Calculated properties

With PET-OMat-S (machine-learned potential), we obtain for CuAu-ordered GaSb0.5As0.5 a Hill shear modulus of 33.10 GPa, a polycrystalline Young's modulus (Hill) of 81.70 GPa, a ΔE_mix vs. F-43m GaSb and F-43m GaAs of 26.77 meV per atom, a νH of 0.234, a longitudinal sound speed in the polycrystalline material of 4.285 km/s and a polycrystalline transverse sound velocity of 2.525 km/s.
With PBEsol, we obtain for the Cd3SSeTe (100) surface (space group Imm2) (4.4 Å thin film) an electron affinity of 3.85 eV.
Calculations on NbO7Y3 (space group Cmcm) with SevenNet-0 (machine-learned potential) yield an atomic volume of 13.5 Å^3/atom.
With PBEsol, we obtain for the (110) surface of BeCo (space group Pm-3m) (10.9 Å film) a surface energy of 3.07 J m-2.
Calculations on a neutral H interstitial in Ti8Si7Ge (space group C2/m) (32-atom cell) with r2SCAN yield a mean density of states in a window of roughly ±0.4 eV centred on EF of 0.517 states/eV per atom.
With rSCAN, we obtain for As_P[0] in ordered AlAs0.5P0.5 (space group P-4m2) (32-atom supercell, referenced to the pure elements) (remark: doubtful: it includes the strain energy of another functional's geometry) a formation energy of 0.22 eV.
Calculations on AgBi4CoHf12 (space group P-62m) with PBE yield a mass density of 13.13 g cm⁻³, an average nearest-neighbor distance of 2.827 Å, a unit cell dimension a of 7.846 Å, a lattice parameter c of 7.459 Å, an average distance from Co to its 6 nearest neighbors of 2.519 Å and an average distance from Ag to its 6 nearest neighbors of 2.791 Å.
With PBE+D3(BJ), we obtain for Cl_Se (site 4 of 4) in S2Se4Sn3 (space group P3m1) (substituted fraction x = 1/16) (remark: doubtful) a substitution energy of -0.79 eV.
With PBEsol, we obtain for the Al6Ni (11-20) surface (space group R-3m) (7.0 Å thin film) an average nearest-neighbor distance of 2.597 Å, a slab thickness between the outermost nuclei of 5.664 Å and a min. internuclear distance of 2.316 Å.
Calculations on AgZnZr4 (space group Cmmm) with PBE yield an E_form of -0.13 eV per atom.
Calculations on Si_Ge[0] in ordered TiSi0.5Ge0.5 (space group P2/m) (24-atom supercell, referenced to the pure elements) with LDA (remark: doubtful: it includes the strain energy of another functional's geometry) yield a formation energy of -0.01 eV.
With WC, we obtain for Te substituting for Br in TiOBr (space group Pmmn) (25% Te) a mean density of states in a window of roughly ±0.4 eV centred on EF of 0.635 states/eV per atom.
With HSE06, we obtain for Zn_Li (9-fold site) in Na3As-type Li3P ((0001)-oriented, in-plane biaxial strain of +2%, 1 of 54 sites doped) (remark: doubtful) a net μ_spin per cell of 1 μ_B.
With PBE, we obtain for B_C (site 2 of 2) in AlC3V4 MAX phase (space group P63/mmc) (with 5.56% boron) a mean density of states in a window of roughly ±0.4 eV centred on EF of 0.418 states/eV per atom.
Calculations on NaO3I (space group P213) with PBE+D4 (remark: doubtful) yield an effective mass of electrons of 1.47 m0.
With HSE06, we obtain for ordered Ge0.5Si0.5O2 (space group I41md) a theoretical bandgap energy of 5.09 eV.
With r2SCAN+rVV10, we obtain for a nanosheet of O5S3W4 (space group Cm) (2L) (remark: doubtful) a VBM depth below vacuum of 4.92 eV.
Calculations on the (001) surface of HfOS (space group P213) (5.6 Å film) with PBE yield an electron affinity of 3.05 eV.
With PBE, we obtain for CSi2Sn (space group Pmn21) a compression modulus of 100 GPa.
Calculations on the (100) surface of Re3Ir (space group I4/mmm) (7.7 Å film) with r2SCAN+rVV10 (remark: doubtful: it includes the strain energy of another functional's geometry) yield a surface energy of 4.15 J m-2.
With PBEsol, we obtain for C_P (site 4 of 8) in ordered In0.5Ga0.25Al0.25P (space group Cm) (with 12.5% carbon) a unit cell dimension a of 25.90 Å, a lattice parameter b of 3.831 Å, a lattice parameter c of 6.870 Å, an average nearest-neighbor distance at the 4-coordinate dopant site of 2.118 Å and an atomic volume change ΔΩ/Ω0 of -6.457 %.
With PBE, we obtain for PdPb2 (space group I4/mcm) a mean density of states in a window of roughly ±0.4 eV centred on EF of 0.490 states/eV per atom.
Calculations on 1T-Se2Ti with PET-OMat-S (machine-learned potential) (remark: doubtful: it includes the strain energy of another functional's geometry) yield an E_form of -1.08 eV per atom.
With HSE06@PBE, we obtain for the TeZn (110) surface (10.9 Å thin film) a theoretical bandgap energy of 2.40 eV. In experiments on bulk TeZn (sphalerite, F-43m), the band gap is 2.25 eV (at Γ).
Calculations on WC-type NNb with r2SCAN yield a mean density of states in a window of roughly ±0.4 eV centred on EF of 0.123 states/eV per atom.
Calculations on the AsGa3P2 (11-20) surface (space group P3m1) (3.9 Å thin film) with MACE-MPA-0 (machine-learned potential) yield a surface energy of 0.61 J m-2.
With PBEsol+U, we obtain for the ordered Mg0.5Zn0.5O (11-20) surface (space group P3m1) (8.2 Å thin film) (remark: doubtful: it includes the strain energy of another functional's geometry) a surface energy of 1.27 J m-2.
With MACE-MPA-0 (machine-learned potential), we obtain for V_O[0] in Li8O6Pb (space group R-3) (30-atom supercell, referenced to the pure elements) a formation energy of 3.47 eV.
Calculations on the (010) surface of HfZr2CN2 (space group Imm2) (9.1 Å film) with PBEsol yield an average nearest-neighbor distance of 2.194 Å, a slab thickness between the outermost nuclei of 6.931 Å and a min. internuclear distance of 2.086 Å.
Calculations on ordered Sn0.5Ge0.5Se0.5Te0.5 (space group R3m) with PET-OMAD-S (machine-learned potential) (remark: without LO-TO splitting) yield a maximum zone-center phonon frequency (no LO-TO splitting) of 164 cm⁻¹.
With PBE, we obtain for the CNb2Te (100) surface (space group Imm2) (4.8 Å thin film) an average nearest-neighbor distance of 2.246 Å, a slab thickness between the outermost nuclei of 4.453 Å and a min. internuclear distance of 1.609 Å.
With PET-OMat-S (machine-learned potential), we obtain for Al3AsIn3PSb4 (space group Cm) an E_form of -0.14 eV per atom.